Relaxed structures from a DFT study of Ge on Ga's site at the As core of the 90° Shockley partial in GaAs (F-43m)

They can include metastable forms and reference structures, such as a clean host or a free molecule. Learned potentials proposed many of the starting structures, and made any amorphous part.

The defect in the dipole's cell (As288Ga287Ge, charge -1), relaxed in r2SCAN:
576
Lattice="19.6274 -19.6999 0.0151 21.968 19.6999 -0.0305 0 0 16.0337" pbc="T T T"
As 22.625 -13.536 0.007
Ga 18 -12.712 0.008
As 10.974 -10.267 0.014
As 17.968 -10.252 0.008
As 24.881 -10.229 0.005
Ga 20.288 -9.436 0.009
As 20.32 -6.979 0.013
As 27.205 -6.98 0.008
Ga 22.635 -6.154 0.012
Ga 29.507 -6.186 0.017
Ga 8.596 -6.119 0.013
Ga 15.7 -6.145 0.003
As 8.504 -3.661 0.014
As 15.826 -3.688 0.001
As 22.744 -3.7 0.019
As 29.558 -3.736 0.003
Ga 3.814 -2.866 0.006
Ga 18.186 -2.873 0.01
Ga 25.057 -2.867 0.011
As 18.52 -0.429 0.011
Ga 1.114 0.416 0.011
Ga 20.838 0.419 0.001
As 28.121 2.813 0.02
As 35.444 2.821 -0.015
As 21.134 2.867 0.01
As 14.356 2.999 -0.003
Ga 16.639 3.746 0.008
Ga 23.465 3.702 0.011
As 30.587 6.064 0.013
As 16.71 6.181 0.008
As 23.58 6.159 0.006
Ga 32.925 6.936 -0.015
Ga 19.004 6.987 0.002
Ga 25.91 6.972 0.007
As 12.134 9.415 -0.014
As 19.025 9.434 -0.001
As 25.947 9.434 -0.003
Ga 14.432 10.204 0.021
Ga 21.321 10.262 -0.009
Ga 28.274 10.254 0.003
As 21.284 12.717 -0.02
As 28.248 12.72 -0.013
Ga 16.691 13.463 -0.02
Ga 23.586 13.542 -0.02
As 3.454 -0.415 0.072
As 25.284 -0.411 0.071
Ga 7.909 0.399 0.057
Ga 30.56 3.558 0.056
As 14.409 12.64 0.052
Ga 31.865 -3.015 0.169
Ga 13.882 0.617 0.276
As 32.391 -0.621 0.608
Ga 11.639 0.61 1.308
As 34.687 -0.612 1.706
Ga 12.177 -6.054 1.942
As 12.238 -3.571 1.854
As 28.694 -0.443 1.935
As 10.966 2.932 1.899
Ga 8.704 7.017 1.948
As 16.985 -16.817 1.998
Ga 19.288 -15.985 2.008
As 19.172 -13.532 2.008
As 26.046 -13.502 1.99
Ga 14.466 -12.75 2.008
Ga 21.477 -12.713 2.01
As 14.463 -10.267 2.005
As 21.44 -10.259 2.01
As 28.307 -10.252 1.992
Ga 30.617 -9.502 2.001
Ga 9.814 -9.397 2.022
Ga 16.798 -9.437 2.014
Ga 23.742 -9.429 2.012
As 30.608 -7.076 2.003
As 16.835 -6.97 2.023
As 23.768 -6.979 2.014
As 9.828 -6.903 2.012
Ga 19.172 -6.157 2.02
Ga 26.074 -6.169 2.009
As 5.029 -3.671 2.019
As 19.292 -3.698 2.032
As 26.155 -3.714 2.011
Ga 35.105 -3.022 1.977
Ga 21.626 -2.864 2.025
Ga 28.457 -2.919 1.994
Ga 14.681 -2.813 1.985
As 21.873 -0.41 2.047
Ga 17.491 0.405 2.045
Ga 39.299 0.431 1.961
As 4.238 2.873 1.996
As 17.712 2.862 2.013
As 24.6 2.88 2.026
Ga 34.151 3.565 1.986
Ga 20.014 3.693 2.019
Ga 26.978 3.671 2.033
Ga 6.492 3.757 1.96
Ga 13.21 3.819 1.975
As 20.127 6.149 2.009
As 27.076 6.14 2.012
As 34.095 6.067 1.983
As 13.269 6.238 2.005
Ga 29.432 6.926 2.026
Ga 15.575 6.979 2.012
Ga 22.434 6.985 2.009
As 15.584 9.413 2.019
As 22.473 9.443 1.999
As 29.462 9.419 2.005
Ga 17.873 10.236 2.004
Ga 24.788 10.27 1.999
As 17.838 12.682 1.994
As 24.764 12.731 1.988
Ga 20.122 13.52 1.986
Ga 27.082 13.567 1.994
As 20.017 15.972 1.969
Ga 22.293 16.814 1.97
As 21.978 19.272 1.978
Ga 32.895 -6.299 2.094
Ga 7.348 -2.792 2.06
As 15.202 -0.402 2.067
Ga 4.652 0.424 2.061
Ga 24.188 0.446 2.054
As 31.697 2.758 2.11
As 32.858 -3.871 2.192
As 7.035 -0.338 2.202
Ga 30.987 0.385 2.342
As 11.752 -0.362 3.637
Ga 35.709 0.408 3.825
Ga 11.191 -2.752 3.915
As 38.095 -0.43 3.891
Ga 27.621 0.406 3.939
Ga 9.856 3.805 3.928
As 9.845 6.237 3.945
As 20.442 -16.824 4.011
Ga 22.733 -15.993 4.018
As 15.676 -13.545 4.006
As 22.62 -13.543 4.014
Ga 17.999 -12.72 4.01
Ga 24.911 -12.718 4.01
As 10.979 -10.267 4.02
As 17.971 -10.261 4.013
As 24.867 -10.272 4.013
Ga 27.162 -9.472 4.003
Ga 13.302 -9.392 4.002
Ga 20.291 -9.441 4.015
As 20.327 -6.984 4.018
As 27.158 -7.04 4.013
As 13.321 -6.903 3.983
Ga 29.467 -6.323 4.004
Ga 22.641 -6.154 4.017
Ga 15.677 -6.113 4.026
Ga 8.674 -6.004 4.022
As 29.45 -3.907 3.987
As 36.243 -3.767 3.998
As 22.755 -3.699 4.021
As 15.77 -3.647 4.04
As 8.701 -3.495 4.028
Ga 3.792 -2.878 4.012
Ga 18.151 -2.855 4.036
Ga 25.069 -2.875 4.017
As 3.453 -0.422 4.014
As 25.319 -0.42 4.023
Ga 1.138 0.422 3.989
As 28.137 2.829 4.043
As 14.281 2.868 3.964
As 21.138 2.871 4.028
As 35.417 2.851 3.971
As 7.572 3 3.99
Ga 16.578 3.675 4.012
Ga 23.468 3.714 4.029
Ga 37.753 3.696 3.963
As 16.682 6.129 4.013
As 23.588 6.173 4.016
Ga 32.936 6.938 3.998
Ga 12.136 7.02 4.006
Ga 18.981 6.955 4.012
Ga 25.921 6.992 4.012
As 12.13 9.446 4.009
As 19.014 9.408 4.003
As 25.968 9.461 4.002
Ga 14.441 10.191 4.028
Ga 21.311 10.247 4.004
Ga 28.302 10.297 4.001
As 21.278 12.702 3.991
As 28.308 12.782 3.992
Ga 16.692 13.483 4
Ga 23.577 13.53 3.99
As 23.465 15.984 3.977
Ga 18.858 16.817 3.959
As 18.479 -0.41 4.108
Ga 14.049 0.394 4.057
Ga 20.811 0.423 4.079
Ga 30.566 3.599 4.111
As 30.592 6.089 4.059
As 14.428 12.618 4.055
Ga 31.669 -3.045 4.191
Ga 8.072 0.611 4.289
As 31.139 -0.639 4.681
Ga 10.308 0.602 5.331
As 28.867 -0.614 5.778
As 34.806 -0.479 5.87
Ga 39.256 0.418 5.912
As 10.937 2.926 5.91
As 16.961 -16.826 6.002
Ga 19.272 -15.997 6.012
As 19.162 -13.541 6.018
As 26.044 -13.5 6.028
Ga 14.507 -12.705 6.011
Ga 21.47 -12.721 6.02
As 21.433 -10.266 6.021
As 28.309 -10.254 6.007
As 14.485 -10.237 6.002
Ga 30.611 -9.476 6.029
Ga 9.817 -9.395 6.024
Ga 16.817 -9.425 6.016
Ga 23.735 -9.439 6.016
As 16.855 -6.965 6.014
As 23.759 -6.989 6.023
As 30.603 -7.046 6.033
As 9.828 -6.904 6.025
Ga 19.189 -6.153 6.022
Ga 26.065 -6.194 6.021
Ga 12.174 -6.055 6.008
As 5.004 -3.701 6.009
As 19.317 -3.698 6.024
As 26.133 -3.748 6.027
As 12.226 -3.568 6.008
Ga 28.436 -3.018 5.985
Ga 21.654 -2.864 6.031
Ga 35.084 -2.944 5.981
Ga 7.309 -2.812 6.011
As 21.975 -0.416 6.048
Ga 24.296 0.437 6.05
As 4.234 2.878 6.011
As 17.688 2.861 6.028
As 24.614 2.883 6.031
Ga 13.228 3.715 5.977
Ga 20.004 3.687 6.028
Ga 26.974 3.697 6.024
Ga 34.232 3.681 6.015
Ga 6.498 3.759 6.02
As 20.12 6.146 6.02
As 34.154 6.147 5.999
As 13.254 6.164 5.996
As 27.075 6.159 6.02
Ga 15.556 6.949 6.016
Ga 8.709 7.007 5.968
Ga 22.431 6.978 6.019
Ga 29.42 6.97 6.037
As 15.58 9.387 6.025
As 22.469 9.435 6.01
As 29.456 9.448 6.014
Ga 17.871 10.217 6.005
Ga 24.784 10.257 6.007
As 17.845 12.663 5.992
As 24.754 12.716 5.995
Ga 20.121 13.527 5.99
Ga 27.07 13.544 5.991
As 20.017 15.985 5.968
Ga 22.296 16.825 5.977
As 21.983 19.285 5.955
Ga 32.903 -6.295 6.064
As 32.872 -3.863 6.116
Ga 14.636 -2.783 6.067
As 6.754 -0.402 6.094
Ga 4.475 0.415 6.052
Ga 17.303 0.417 6.104
As 31.907 2.813 6.117
As 14.914 -0.332 6.215
Ga 32.565 0.421 6.352
As 10.199 -0.387 7.64
Ga 10.814 -2.775 7.915
As 38.232 -0.438 7.946
Ga 35.93 0.38 7.854
Ga 9.87 3.775 7.93
As 20.431 -16.825 8.02
Ga 22.722 -15.994 8.024
As 15.68 -13.533 8.019
As 22.624 -13.537 8.025
Ga 18.002 -12.71 8.025
Ga 24.906 -12.674 8.02
As 10.982 -10.253 8.031
As 17.972 -10.249 8.025
As 24.88 -10.231 8.022
Ga 13.316 -9.416 8.012
Ga 20.292 -9.432 8.027
Ga 27.184 -9.427 8.012
As 20.329 -6.973 8.031
As 27.206 -6.981 8.027
As 13.357 -6.943 7.991
Ga 29.512 -6.193 8.037
Ga 8.597 -6.117 8.03
Ga 15.706 -6.139 8.022
Ga 22.648 -6.148 8.032
As 36.245 -3.799 7.964
As 8.504 -3.66 8.032
As 15.834 -3.684 8.021
As 22.774 -3.689 8.037
As 29.565 -3.739 8.029
Ga 3.814 -2.866 8.024
Ga 18.195 -2.868 8.034
Ga 25.1 -2.861 8.038
As 18.538 -0.424 8.039
As 25.51 -0.419 7.981
Ga 1.112 0.416 8.029
Ga 20.866 0.417 8.041
Ga 27.906 0.412 7.958
As 35.445 2.82 7.998
As 7.627 2.881 8.001
As 21.141 2.869 8.032
As 28.188 2.856 7.997
As 14.353 3.001 8.016
Ga 23.474 3.703 8.036
Ga 37.753 3.706 7.99
Ga 16.635 3.751 8.029
As 30.603 6.106 8.03
As 9.838 6.209 7.968
As 16.708 6.184 8.027
As 23.583 6.16 8.026
Ga 12.135 6.986 7.997
Ga 19.001 6.991 8.022
Ga 25.914 6.972 8.028
Ga 32.94 6.956 8.005
As 12.13 9.417 8.007
As 19.023 9.437 8.017
As 25.948 9.434 8.016
Ga 14.436 10.187 8.025
Ga 21.32 10.265 8.011
Ga 28.274 10.258 8.022
As 14.417 12.617 8.045
As 21.283 12.719 7.999
As 28.248 12.723 8.005
Ga 16.693 13.459 7.987
Ga 23.586 13.543 7.999
As 23.478 15.998 7.985
Ga 18.861 16.797 7.972
As 3.453 -0.415 8.09
Ga 7.909 0.399 8.075
Ga 30.593 3.62 8.076
Ga 31.883 -3.033 8.175
Ga 13.877 0.62 8.299
As 32.452 -0.641 8.602
Ga 11.636 0.612 9.329
As 34.718 -0.629 9.717
As 12.24 -3.568 9.87
As 10.964 2.934 9.918
As 16.981 -16.818 10.015
Ga 19.285 -15.985 10.025
As 19.172 -13.532 10.026
As 26.045 -13.501 10.009
Ga 14.473 -12.744 10.025
Ga 21.478 -12.71 10.027
As 14.47 -10.261 10.023
As 21.445 -10.255 10.028
As 28.304 -10.248 10.014
Ga 30.612 -9.493 10.023
Ga 9.818 -9.392 10.041
Ga 16.805 -9.431 10.032
Ga 23.747 -9.422 10.03
As 30.603 -7.067 10.034
As 16.846 -6.963 10.04
As 23.781 -6.97 10.033
As 9.83 -6.899 10.029
Ga 26.087 -6.151 10.032
Ga 12.179 -6.051 9.959
Ga 19.185 -6.149 10.038
As 5.027 -3.671 10.037
As 19.318 -3.69 10.048
As 26.198 -3.697 10.041
Ga 35.128 -3.043 9.981
Ga 21.66 -2.855 10.043
Ga 14.683 -2.81 10.002
As 22.002 -0.409 10.039
As 28.835 -0.449 10.018
Ga 24.379 0.42 10.025
Ga 39.279 0.429 9.97
As 4.238 2.874 10.014
As 17.713 2.866 10.031
As 24.646 2.872 10.028
Ga 34.151 3.574 10.002
Ga 20.016 3.697 10.035
Ga 27.023 3.659 10.041
Ga 6.491 3.758 9.978
Ga 13.206 3.822 9.992
As 27.093 6.133 10.024
As 34.106 6.076 10
As 13.267 6.241 10.023
As 20.127 6.153 10.026
Ga 29.441 6.937 10.049
Ga 8.702 7.02 9.968
Ga 15.573 6.984 10.031
Ga 22.436 6.985 10.028
As 15.581 9.417 10.037
As 22.473 9.443 10.018
As 29.465 9.427 10.024
Ga 17.869 10.24 10.02
Ga 24.788 10.268 10.018
As 17.833 12.686 10.009
As 24.763 12.73 10.007
Ga 20.117 13.523 10.002
Ga 27.081 13.567 10.013
As 20.009 15.976 9.983
Ga 22.288 16.816 9.986
As 21.965 19.273 9.991
Ga 32.908 -6.344 10.086
Ga 28.515 -2.902 10.051
Ga 7.346 -2.791 10.078
As 15.204 -0.399 10.084
Ga 4.65 0.425 10.079
Ga 17.494 0.409 10.062
As 31.718 2.785 10.112
As 32.905 -3.936 10.157
As 7.033 -0.337 10.22
Ga 31.143 0.387 10.349
As 11.75 -0.362 11.655
Ga 11.19 -2.752 11.931
As 38.088 -0.431 11.91
Ga 35.698 0.4 11.863
Ga 9.855 3.807 11.946
As 20.441 -16.822 12.028
Ga 22.732 -15.991 12.035
As 15.675 -13.547 12.025
As 22.622 -13.539 12.032
Ga 17.998 -12.719 12.029
Ga 24.912 -12.71 12.028
As 10.983 -10.266 12.037
As 17.975 -10.259 12.031
As 24.872 -10.262 12.032
Ga 27.166 -9.451 12.024
Ga 13.304 -9.39 12.018
Ga 20.295 -9.436 12.033
As 20.338 -6.979 12.036
As 27.17 -7.015 12.038
As 13.324 -6.9 11.999
Ga 29.472 -6.268 12.038
Ga 15.681 -6.11 12.04
Ga 22.654 -6.143 12.038
Ga 8.674 -6.004 12.04
As 29.515 -3.854 12.045
As 36.241 -3.77 12.022
As 22.786 -3.689 12.041
As 8.7 -3.496 12.045
Ga 3.786 -2.878 12.029
Ga 18.16 -2.851 12.044
As 3.446 -0.422 12.03
Ga 1.128 0.422 12.004
As 35.409 2.846 11.991
As 14.28 2.869 11.979
As 21.152 2.869 12.033
As 7.572 3.001 12.008
Ga 16.576 3.681 12.027
Ga 23.488 3.698 12.031
Ga 37.745 3.691 11.983
As 16.68 6.135 12.032
As 9.845 6.238 11.963
As 23.596 6.161 12.026
Ga 32.94 6.939 12.014
Ga 12.135 7.023 12.024
Ga 18.979 6.96 12.028
Ga 25.93 6.978 12.026
As 12.129 9.449 12.028
As 19.011 9.412 12.02
As 25.971 9.45 12.018
Ga 21.308 10.249 12.02
Ga 28.302 10.294 12.021
As 21.273 12.705 12.008
As 28.308 12.781 12.01
Ga 16.687 13.482 12.019
Ga 23.573 13.531 12.006
As 23.459 15.986 11.994
Ga 18.853 16.816 11.979
As 15.777 -3.644 12.052
Ga 31.788 -3.056 12.137
Ga 25.108 -2.856 12.052
As 18.515 -0.408 12.104
As 25.442 -0.413 12.061
Ga 14.047 0.395 12.07
Ga 20.863 0.417 12.055
Ga 27.803 0.359 12.099
As 28.161 2.821 12.064
Ga 30.573 3.593 12.128
As 30.601 6.086 12.075
Ga 14.44 10.195 12.051
As 14.424 12.619 12.078
Ga 8.071 0.612 12.306
As 31.399 -0.705 12.485
Ga 10.308 0.602 13.348
As 34.857 -0.481 13.941
Ga 39.249 0.416 13.934
As 10.938 2.926 13.926
As 16.958 -16.826 14.021
Ga 19.271 -15.996 14.03
As 19.164 -13.538 14.035
As 26.045 -13.498 14.045
Ga 14.501 -12.712 14.029
Ga 21.473 -12.715 14.037
As 21.441 -10.257 14.039
As 28.311 -10.25 14.024
As 14.482 -10.242 14.019
Ga 30.612 -9.467 14.047
Ga 9.816 -9.4 14.041
Ga 16.814 -9.428 14.032
Ga 23.745 -9.42 14.033
As 16.853 -6.968 14.029
As 23.78 -6.966 14.043
As 9.827 -6.907 14.041
Ga 19.187 -6.154 14.036
Ga 12.174 -6.056 14.023
Ga 26.088 -6.138 14.044
As 5.002 -3.702 14.024
As 19.314 -3.7 14.035
As 12.227 -3.568 14.023
Ga 21.651 -2.867 14.037
Ga 35.092 -2.944 14.016
Ga 7.308 -2.812 14.027
Ga 28.509 -2.828 14.013
As 29.17 -0.454 13.976
As 21.971 -0.42 14.049
Ga 24.291 0.428 14.041
As 4.234 2.879 14.027
As 17.691 2.861 14.036
As 24.616 2.875 14.045
Ga 13.229 3.715 13.993
Ga 20.009 3.683 14.032
Ga 26.979 3.681 14.04
Ga 34.211 3.665 14.035
Ga 6.498 3.761 14.036
As 20.122 6.143 14.031
As 27.077 6.147 14.041
As 34.149 6.134 14.016
As 13.255 6.164 14.011
Ga 8.709 7.011 13.984
Ga 15.555 6.956 14.037
Ga 22.434 6.972 14.028
As 22.469 9.431 14.022
As 29.457 9.439 14.032
Ga 17.869 10.221 14.024
Ga 24.785 10.254 14.019
As 17.84 12.666 14.014
As 24.753 12.713 14.009
Ga 20.117 13.528 14.009
Ga 27.069 13.543 14.007
As 20.01 15.986 13.99
Ga 22.29 16.825 13.996
As 21.979 19.285 13.974
As 30.607 -7.039 14.052
Ga 32.906 -6.28 14.095
As 32.879 -3.856 14.146
As 26.206 -3.683 14.058
Ga 14.638 -2.783 14.078
As 6.752 -0.402 14.11
Ga 4.473 0.415 14.066
Ga 17.314 0.416 14.098
As 31.894 2.772 14.13
Ga 29.422 6.957 14.053
As 15.576 9.397 14.051
As 14.922 -0.333 14.221
Ga 32.578 0.373 14.296
As 10.198 -0.388 15.656
Ga 10.814 -2.776 15.93
Ge 27.683 0.326 15.856
Ga 35.954 0.389 15.906
Ga 9.871 3.775 15.946
As 20.432 -16.825 16.036
Ga 22.723 -15.994 16.04
As 15.679 -13.534 16.037
Ga 24.906 -12.673 16.036
Ga 13.308 -9.425 16.027
Ga 27.184 -9.426 16.026
As 13.351 -6.95 16.006
As 36.239 -3.797 16.003
As 38.247 -0.439 15.983
As 7.628 2.881 16.016
Ga 37.752 3.708 16.009
As 9.84 6.209 15.982
Ga 12.138 6.984 16.012
As 23.479 15.997 16
Ga 18.857 16.796 16.002
